{"compound": "K3MoO4", "space_group": "P21/m", "method": "r2SCAN+U", "remark": "the magnetic order is undecided", "net spin moment [μB/atom]": 0.12}
{"compound": "LaZnSiH", "space_group": "P3m1", "method": "hybrid DFT (HSE06)", "theoretical energy band gap [eV]": 0.32}
{"compound": "NbTe2", "space_group": "P63/mmc", "experiment": "NbTe2 (C2/m): density = 7.62 g/cm³", "method": "r2SCAN+D4", "calculated density [g/cc]": 6.86, "energy relative to competing phases [meV/atom]": -51, "density of states at the Fermi energy [per eV per atom]": 0.38}
{"compound": "TaWB2", "space_group": "I41md", "method": "DFT (r2SCAN)", "G [GPa]": 223, "tensile modulus [GPa]": 547}
{"compound": "Be6GeO8", "space_group": "F-43m", "system": "temperature: 300", "method": "Boltzmann equation in PET-MAD, on a structure that the potential relaxed and DFT didn't", "Tr(κ_L)/3 at room temperature (BTE, ML interatomic potential) [W m⁻¹ K⁻¹]": 21.14, "lattice thermal conductivity along the most conductive direction at room temperature from the Boltzmann transport equation with a machine-learned potential [W m⁻¹ K⁻¹]": 21.14, "κ_L along the lowest-κ direction at room temperature (MLIP, BTE) [W m⁻¹ K⁻¹]": 21.14, "ratio of largest to smallest principal lattice thermal conductivity at room temperature from the phonon Boltzmann equation with a machine-learnt potential": 1.00, "Tr(κ_L)/3 of the isotope-pure crystal at room temperature from the phonon Boltzmann equation with an ML interatomic potential [W m⁻¹ K⁻¹]": 21.79, "mean relative phonon linewidth at room temperature (BTE, machine-learning potential) [%]": 1.02}
{"compound": "Sr2AlRhO6", "space_group": "Fm-3m", "method": "DFT-PBEsol", "calculated density [g/cc]": 5.94, "energy relative to competing phases [meV/atom]": -31, "density of states at the Fermi energy [per eV per atom]": 0.41}
{"compound": "RbScTi2O6", "space_group": "P21/m", "method": "PBE0", "volume [A^3/atom]": 15.2}
{"compound": "MgCdInAsSe2", "space_group": "R3m", "system": "(11-20) surface plane", "method": "DFT (r2SCAN)", "E_vac − E_VBM [eV]": 5.54}